DFT results

HSE06 hybrid DFT gives the (110) surface of Y2VO4(PO4) (I-4m2) (ending in 2 O over YP, from the bulk band edges) a VBM depth below vacuum of 8.71 eV. r2SCAN meta-GGA predicts that a (001) slab of Nb2P4O15 (P21, monoclinic) (top layer O, then O, O, O and Nb) has a surface energy per unit area of 1.03 J m⁻². r2SCAN meta-GGA gives a (11-20) slab of Zn2CaF6 (P-31m, trigonal) (top layer 2 F, then F) an outward relaxation of surface F atoms relative to the slab center of -0.12 Å. r²SCAN with HSE06 band edges predicts that La_Ca in monoclinic calcium gallate (crystallographic site 4e, x/a = -0.0, y/b = 0.21, z/c = 0.13) has a transition level ε(+/0) measured from the VBM of 4.83 eV and a transition level ε(+/0) measured down from the CBM of 0.05 eV. r2SCAN meta-GGA predicts that a random alloy of Zr0.875Sn0.125O2 (P21/c) has a formation energy per atom of -3.49 eV per atom. HSE06 hybrid DFT predicts that B_Si in hafnium silicate (I41/amd, tetragonal) (remark: shallow levels aren't counted) has a most positive stable net charge of 1 e and a most negative stable charge state of -1 e. r²SCAN+U predicts that the (011) surface of ZnNi4O5 (Immm) (ending in half a plane of Zn over O) has an outward relaxation of surface Zn atoms relative to the slab center of -0.17 Å. r2SCAN meta-GGA gives the (110) surface of Ta3W (Cmmm) (ending in half a plane of TaW over 2 Ta) a workfunction of 4.17 eV. r²SCAN with HSE06 band edges gives Vac_Mg in Nb2Mg3O8 (Cmce, orthorhombic) (Wyck. 8e, frac. coords 0.25 0.13 0.25, defect's lowest-energy growth limit) a formation energy with the Fermi level at midgap of 1.70 eV. r²SCAN+rVV10 with HSE06 band edges predicts that Pm_Sr in MgSr2As2 (Cmc21, orthorhombic) (4a position (0, 0.04, 0), optimal growth conditions for forming this defect) has a formation energy with the Fermi level at midgap of 0.18 eV. r2SCAN meta-GGA predicts that Vac_O⁰ in Y3LaO6 (Ia-3, cubic) (O-rich) has an unrelaxed E_form of 7.07 eV and a total magnetic moment change ΔM of 0.0 μ_B. r²SCAN+rVV10 predicts that a (210) slab of ordered AlSb0.75As0.25 (P-43m, cubic) (top layer half a plane of SbAs, then Al, from the bulk band edges) has a VBM depth below vacuum of 5.35 eV. HSE06 hybrid DFT predicts that Sr_Sb in SrSbS2F (P-1, triclinic) (Wyck. 2i, x/a = 0.27, y/b = 0.6, z/c = 0.63) has a transition level ε(+/-) measured from the VBM of 1.43 eV and a transition level ε(+/-) measured down from the CBM of 0.63 eV. r²SCAN with HSE06 band edges predicts that Si_Ga in GaZnON (Pca21, orthorhombic) (remark: further charges may be stable) has a transition level ε(+/0) measured from the VBM of 2.65 eV and a transition level ε(+/0) measured down from the CBM of 0.03 eV. r2SCAN meta-GGA predicts that Cl_i migration in bulk 2H-tungsten disulfide (charge state -1) (remark: r2SCAN's barrier changed by -0.32 eV from the smaller supercell to the larger, so it may not be converged in the cell's size; this method missed its lab check) has a (0 0 1) in-plane migration barrier of 1.39 eV. r²SCAN+rVV10 with HSE06 band edges gives Tb_Ba in Tb2BaS4 (Pnma, orthorhombic) (optimal growth conditions for forming the defect) a formation energy with the Fermi level at midgap of -0.36 eV.